Simulation summary

At the WC level, CdZn2SSe2 (space group Cm, No. 8) (remark: doubtful: it includes the strain energy of another functional's geometry) shows an energy of formation of -0.68 eV per atom.